We ran PBEsol on r²SCAN geometries on a Bi-on-N substitution in HfN in Fm-3m (rich limits set by the pure elements or spontaneous vacancies, ignoring other compounds) (remark: not checked against measurements) and found that its solution energy (Hf-rich, Bi from bulk Bi) is 8.85 eV and its solution energy (N-rich, Bi from bulk Bi) is 10.75 eV.

We ran optB86b-vdW on r²SCAN geometries on Ag on Al's site in Mo3Al in Pm-3n (remark: not checked against measurements) and found that its solution energy (against bulk Ag and bulk Al) is 2.35 eV.

We ran PBEsol on r²SCAN geometries on interstitially incorporated Ti in amorphous W39Si23N38 (relaxed from the largest voids, mean over sites) (remark: not checked against measurements; a learned potential made the glass; an estimate, as the glass settled further at some sites; the glass settled further at some sites) and found that its solution energy (against bulk Ti) is -2.04 eV.

When a Ge-on-Si substitution in ZrSi2 in Cmcm (the lowest of the inequivalent sites, rich limits set by the pure elements or spontaneous vacancies, ignoring other compounds) is calculated with RPBE on r²SCAN geometries (remark: not checked against measurements), the solution energy (Zr-rich, Ge from bulk Ge) is -0.71 eV and the solution energy (Si-rich, Ge from bulk Ge) is 0.12 eV.

We ran r2SCAN on Pd at an interstitial site in Ni2Si in Pnma (remark: not checked against measurements; it pushes an atom of Ni off its site) and found that its solution energy (against bulk Pd) is 3.11 eV.

We ran r2SCAN on an interstitial Ti in organosilicate glass (SiCOH) with a methyl-to-Si ratio of 1 (charge +2, Fermi level at mid-gap, mean over cells' lowest sites) (remark: not checked against measurements; the glass is a bond-switching model) and found that its solution energy (against bulk Ti) is 2.41 eV and its solution energy (against a free Ti atom) is -2.23 eV.

When a Ca-on-Si substitution in IrSi in Pnma is calculated with PBEsol on r²SCAN geometries (remark: not checked against measurements; may not be converged with the cell's size), the solution energy (against bulk Ca and bulk Si) is 2.85 eV.

When In on Si's site in Pd2Si in P-62m (the lowest of the inequivalent sites) is calculated with RPBE on r²SCAN geometries (remark: not checked against measurements), the solution energy (against bulk In and bulk Si) is 0.58 eV.

When one excess Cr atom in hydrogenated a-SiCN at 39 at.% H (charge +1, Fermi level at mid-gap, mean over cells' lowest sites) is calculated with r²SCAN+rVV10 on r²SCAN geometries (remark: not checked against measurements; the glass is a bond-switching model), the solution energy (against bulk Cr) is 2.19 eV and the solution energy (against a free Cr atom) is -1.56 eV.

When one triplet O2 molecule in BSG dielectric containing four boron atoms per 15 silicon atoms (represented by Si30B8O72) (at one cell's lowest site, centred 3.22 Å from the nearest atom of the undisturbed glass, closest contact O to B 3.16 Å) is calculated with r²SCAN+rVV10 (remark: not checked against measurements; the glass is a bond-switching model; the search can miss sites where the gas takes an electron or reacts), the solution energy (from the free gas, negative if bound) is -0.29 eV and the zero-point correction to the solution energy is 0.02 eV.

We ran r2SCAN on an Ag-on-B substitution in ZrB2 in P6/mmm (remark: not checked against measurements; may not be converged with the cell's size) and found that its solution energy (against bulk Ag and bulk B) is 5.55 eV.

We ran r²SCAN+rVV10 on rescaled r²SCAN geometries on Br at an interstitial site in TaN in P-62m (most stable site, Br takes a site of N and pushes that atom out, Br next to 5 Ta and 4 N, host N displaced off the lattice sites, Br taken from Br2 gas) (remark: not checked against measurements; the small cell strains the interstitial, raising its energy) and found that its solution energy (without zero-point energy) is 8.93 eV and its solution energy (with zero-point energy from r2SCAN) is 8.97 eV.

When Bi on Al's site in NiAl in Pm-3m (rich limits set by the pure elements or spontaneous vacancies, ignoring other compounds) is calculated with optB86b-vdW on r²SCAN geometries (remark: not checked against measurements), the solution energy (Ni-rich, Bi from bulk Bi) is 2.10 eV and the solution energy (Al-rich, Bi from bulk Bi) is 3.16 eV.

We ran HSE06 on r²SCAN geometries on an isolated Rh atom dissolved in sp²-bonded a-BN (charge +2, Fermi level at mid-gap, mean over cells' lowest sites) (remark: not checked against measurements; the glass is a bond-switching model; the glass settled further in some cells) and found that its solution energy (against a free Rh atom) is -1.86 eV.

When a La-on-Ti substitution in TiC in Fm-3m is calculated with RPBE on r²SCAN geometries (remark: not checked against measurements), the solution energy (against bulk La and bulk Ti) is 6.83 eV.

When a-SiOₓ with x = 1.5 and one extra Y atom (charge +3, Fermi level at mid-gap, mean over cells' lowest sites) is calculated with HSE06 on r²SCAN geometries (remark: not checked against measurements; the glass is a bond-switching model; the glass settled further in some cells), the solution energy (against a free Y atom) is -1.35 eV.

When a Zn-on-Si substitution in NbSi2 in P6222 (rich limits set by the pure elements or spontaneous vacancies, ignoring other compounds) is calculated with r2SCAN (remark: not checked against measurements), the solution energy (Nb-rich, Zn from bulk Zn) is 0.03 eV and the solution energy (Si-rich, Zn from bulk Zn) is 0.83 eV.

When K on Cu's site in CuAl2 in I4/mcm (rich limits set by the pure elements or spontaneous vacancies, ignoring other compounds) is calculated with PBEsol on r²SCAN geometries (remark: not checked against measurements), the solution energy (Cu-rich, K from bulk K) is 5.37 eV and the solution energy (Al-rich, K from bulk K) is 4.84 eV.

We ran HSE06 on r²SCAN geometries on interstitial Sb in a-Si:H with 10 at.% H (charge +1, Fermi level at mid-gap, mean over cells' lowest sites) (remark: not checked against measurements; a learned potential made the glass; the glass settled further in some cells) and found that its solution energy (against a free Sb atom) is -2.47 eV.

We ran rev-vdW-DF2 on r²SCAN+rVV10 geometries on one Ar atom in SnO2 (amorphous) (at one cell's lowest site, centred 2.71 Å from the nearest atom of the undisturbed glass, closest contact Ar to O 2.81 Å) (remark: not checked against measurements; a learned potential made the glass) and found that its solution energy (from the free gas, negative if bound) is 0.25 eV.

When one Ar atom in WO3 (amorphous) (at one cell's lowest site, centred 3.15 Å from the nearest atom of the undisturbed glass, closest contact Ar to O 3.19 Å) is calculated with r²SCAN on r²SCAN+rVV10 geometries (remark: not checked against measurements; a learned potential made the glass; its cells are open ones, with large voids), the solution energy (from the free gas, negative if bound) is -0.07 eV.

When a Sb-on-Nb substitution in NbAl3 in I4/mmm (rich limits set by the pure elements or spontaneous vacancies, ignoring other compounds) is calculated with optB86b-vdW on r²SCAN geometries (remark: not checked against measurements), the solution energy (Nb-rich, Sb from bulk Sb) is 4.89 eV and the solution energy (Al-rich, Sb from bulk Sb) is 3.21 eV.

When an interstitial Ta atom in organosilicate glass (SiCOH) with 25% CH2 bridges (charge +3, Fermi level at mid-gap, mean over cells' lowest sites) is calculated with HSE06 on r²SCAN geometries (remark: not checked against measurements; the glass is a bond-switching model), the solution energy (against a free Ta atom) is 0.46 eV.

We ran DD-PBE0 on r²SCAN geometries on an extra Co atom in amorphous La2Hf2O7 (charge +2, Fermi level at mid-gap, mean over cells' lowest sites) (remark: not checked against measurements; a learned potential made the glass; the glass settled further in some cells) and found that its solution energy (against a free Co atom) is -3.75 eV.

When one H2 molecule in Na2Si2O5 (amorphous) (at one cell's lowest site, centred 2.57 Å from the nearest atom of the undisturbed glass, closest contact H to Na 2.51 Å) is calculated with PBE0-D3(BJ) on r²SCAN+rVV10 geometries (remark: not checked against measurements; a learned potential made the glass), the solution energy (from the free gas, negative if bound) is -0.22 eV.

We ran HSE06 on r²SCAN geometries on an extra Ni atom in organosilicate glass (SiCOH) with one methyl group to each Si (charge +2, Fermi level at mid-gap, mean over cells' lowest sites) (remark: not checked against measurements; the glass is a bond-switching model) and found that its solution energy (against a free Ni atom) is 0.44 eV.

We ran PBEsol on rescaled r²SCAN geometries on oxygen trapped by the molybdenum vacancy in MoP in P-6m2 (O next to 2 Mo and 4 P, including the vacancy's formation, O taken from O2 gas, removed Mo referred to the pure element) (remark: not checked against measurements) and found that its solution energy (without zero-point energy) is 1.61 eV and its solution energy (with zero-point energy from r2SCAN) is 1.64 eV.

We ran RPBE on r²SCAN geometries on a Fe-on-Mo substitution in Mo2C in Pbcn (remark: not checked against measurements) and found that its solution energy (against bulk Fe and bulk Mo) is 0.84 eV.

When Br at an interstitial site in OsAl in Pm-3m (most stable site, Br next to 2 Al and 4 Os, Br taken from Br2 gas) is calculated with PBEsol on rescaled r²SCAN geometries (remark: not checked against measurements; the small cell strains the interstitial, raising its energy), the solution energy (without zero-point energy) is 7.77 eV and the solution energy (with zero-point energy from r2SCAN) is 7.81 eV.

We ran r²SCAN+rVV10 on rescaled r²SCAN geometries on H at an interstitial site in Ta5N6 in P63/mcm (most stable site, H next to 1 N, host N displaced off the lattice sites, H taken from H2 gas) (remark: not checked against measurements; the real crystal is probably full of vacancies, unlike this ideal one) and found that its solution energy (without zero-point energy) is 0.56 eV and its solution energy (with zero-point energy from r2SCAN) is 0.76 eV.

When a Be-on-Rh substitution in RhSi in Pnma (rich limits set by the pure elements or spontaneous vacancies, ignoring other compounds) is calculated with r2SCAN (remark: not checked against measurements), the solution energy (Rh-rich, Be from bulk Be) is 2.29 eV and the solution energy (Si-rich, Be from bulk Be) is 0.60 eV.

When an extra Sr atom in organosilicate glass (SiCOH) with one methyl group to three Si (charge 0, mean over cells' lowest sites) is calculated with r2SCAN (remark: not checked against measurements; the glass is a bond-switching model), the solution energy (against bulk Sr) is -0.32 eV and the solution energy (against a free Sr atom) is -2.15 eV.